Computed values

PBEsol on HSE06 geometries predicts that a substitutional Zn impurity at the La site (Zn_La) in A-lanthana (charge +1, spin 1, about Cs symmetry, nucleus: O with 5 La at 2.70 to 2.78 Å and 4 O at 2.95 to 3.11 Å, with the most spin, mean of 2 alike) (remark: a lower, rearranged state exists) has an isotropic ¹⁷O hyperfine coupling a of -9.85 MHz, an axial ¹⁷O hyperfine coupling b (A∥ = a + 2b) of -40.0 MHz, a quadrupole coupling eQVzz/h of ¹⁷O of -9.49 MHz and a net spin on the atom (in its Voronoi cell) of 0.580 electrons.
PBEsol on HSE06 geometries gives a defect pair of a substitutional Sn impurity at the Si site and a substitutional P impurity at the Si site (Sn_Si–P_Si) in α-quartz silica (P3_221, no. 154) (charge 0, spin 1/2, about C1 symmetry, nucleus: O with 1 Si at 1.59 Å and 1 Sn at 1.96 Å, 1.96 Å from the atom with the most spin) an isotropic ¹⁷O hyperfine coupling a of -59.7 MHz, an axial ¹⁷O hyperfine coupling b (A∥ = a + 2b) of -9.14 MHz, a quadrupole coupling eQVzz/h of ¹⁷O of -4.78 MHz and a net spin on the atom (in its Voronoi cell) of 0.060 electrons.
DD-PBE0 on HSE06 geometries predicts that a defect pair of a substitutional Sc impurity at the Hf site and a substitutional N impurity at the O site (Sc_Hf–N_O) in hafnia (Pca2_1, no. 29) (charge +3, spin 1/2, on the O site with 3 Hf at a mean 2.10 Å, about C1 symmetry, nucleus: O with 1 N at 1.35 Å, 1 Sc at 2.27 Å and 2 Hf at 2.30 to 2.43 Å, 1.35 Å from the atom with the most spin) (remark: the electron may be partly the host's own) has an isotropic ¹⁷O hyperfine coupling a of -17.3 MHz, an axial ¹⁷O hyperfine coupling b (A∥ = a + 2b) of -26.7 MHz, a quadrupole coupling eQVzz/h of ¹⁷O of -12.5 MHz and a net spin on the atom (in its Voronoi cell) of 0.144 electrons.
r2SCAN on HSE06 geometries predicts that a defect pair of a substitutional Y impurity at the Ge site and a substitutional Y impurity at the Ge site (Y_Ge–Y_Ge) in hexagonal germania (charge -1, spin 1/2, about C1 symmetry, nucleus: O with 1 Ge at 1.81 Å, with the most spin) (remark: this charge is never the stable one; in a test radical the isotropic part was over 25% off the all-electron value) has an isotropic ¹⁷O hyperfine coupling a of -93.3 MHz and an axial ¹⁷O hyperfine coupling b (A∥ = a + 2b) of -130 MHz.
DD-PBE0 on HSE06 geometries gives a substitutional Tc impurity at the Ti site (Tc_Ti) in tetragonal STO (charge +1, spin 1, about C1 symmetry, nucleus: O with 1 Tc at 1.89 Å, 1 Ti at 2.09 Å and 2 Sr at 2.70 to 2.72 Å, 1.89 Å from the atom with the most spin, mean of 2 alike) (remark: some of the distortion may be the host's own) an isotropic ¹⁷O hyperfine coupling a of -1.05 MHz, an axial ¹⁷O hyperfine coupling b (A∥ = a + 2b) of -7.75 MHz, a quadrupole coupling eQVzz/h of ¹⁷O of 2.46 MHz and a net spin on the atom (in its Voronoi cell) of 0.074 electrons.
PBEsol on HSE06 geometries gives a substitutional Os impurity at the Al site (Os_Al) in α-aluminum oxide (charge +3, spin 1, about C1 symmetry, nucleus: O with 1 Os at 1.83 Å and 3 Al at 1.93 to 2.17 Å, 1.83 Å from the atom with the most spin) an isotropic ¹⁷O hyperfine coupling a of -0.89 MHz, an axial ¹⁷O hyperfine coupling b (A∥ = a + 2b) of -7.99 MHz and a net spin on the atom (in its Voronoi cell) of 0.120 electrons.
PBEsol on HSE06 geometries gives a defect pair of a substitutional Zn impurity at the Ga site and a substitutional Zn impurity at the Ga site (Zn_Ga–Zn_Ga) in monoclinic gallium(III) oxide (charge -1, spin 1/2, on the Ga site with 4 O at a mean 1.84 Å and the Ga site with 4 O at a mean 1.84 Å, about Cs symmetry, nucleus: O with 3 Ga at 1.85 to 1.99 Å, 2.55 Å from the atom with the most spin) an isotropic ¹⁷O hyperfine coupling a of -18.8 MHz, an axial ¹⁷O hyperfine coupling b (A∥ = a + 2b) of -22.9 MHz, a quadrupole coupling eQVzz/h of ¹⁷O of 3.47 MHz and a net spin on the atom (in its Voronoi cell) of 0.142 electrons.
HSE06 gives a defect pair of a missing Mg atom and a substitutional Na impurity at the Mg site (V_Mg–Na_Mg) in rock-salt magnesium oxide (charge -1, spin 1, about C2v symmetry, nucleus: O with 5 Mg at 2.02 to 2.07 Å, 3.08 Å from the atom with the most spin, mean of 2 alike) an isotropic ¹⁷O hyperfine coupling a of -4.05 MHz, an axial ¹⁷O hyperfine coupling b (A∥ = a + 2b) of -4.66 MHz, a quadrupole coupling eQVzz/h of ¹⁷O of 0.89 MHz, a field-gradient asymmetry η of 0.68, a net spin on the atom (in its Voronoi cell) of 0.062 electrons and a net s spin on the atom (in its PAW sphere) of 0.002 electrons.